MgCuO2 (space group P4/mmm) / revPBE+D3(BJ) / D(E) averaged from about 0.2 eV below to about 0.2 eV above E_F: 0.178 states/eV per atom / avg. Fermi velocity v_F: 6.388 10⁵ m/s
α-titanium / PBE / D(E) averaged from about 0.2 eV below to about 0.2 eV above E_F: 1.093 states/eV per atom / avg. Fermi velocity v_F: 2.707 10⁵ m/s / Hill-averaged shear modulus G_H: 45.61 GPa / Young's modulus E in the Hill approximation: 120.5 GPa / second-order elastic constant C11: 172.3 GPa / second-order elastic constant C12: 85.40 GPa [experimental value: shear modulus = 44 GPa (alpha, hcp, commercially pure), Young's modulus = 115.7 GPa (isotropic), C11 = 162.4 GPa (α, hexagonal close-packed, single crystal, 298 K, adiabatic), C12 = 92 GPa (α, hexagonal close-packed, single crystal, 298 K, adiabatic)]
Al2Se2Te (space group R3m, rhombohedral), cell parameters taken from Ga2Se2Te / PBE+D3(BJ) / D(E) averaged from about 0.2 eV below to about 0.2 eV above E_F: 0.212 states/eV per atom
TiMoSSe3 (space group P3m1, trigonal), cell parameters taken from WMoSSe3 / optB88-vdW (remark: doubtful) / D(E) averaged from about 0.2 eV below to about 0.2 eV above E_F: 0.285 states/eV per atom